Simulation summary

1. Ru3Sb2Ti2 (space group R3m), (11-20) face, 6.5-Å-thick slab: N12 work function 3.8 eV
2. MgLa2Zn (space group P4/mmm), (110) surface, 5.3 Å film: r2SCAN meta-GGA work function 2.8 eV
3. Al8In (space group I4/mmm), (0 0 1) face, 8.0-Å-thick slab: TASK work function 4.2 eV
4. Bi2Ni (space group Pa-3), (0 0 1) face, 9.7-Å-thick slab: r2SCAN+rVV10 work function 4.0 eV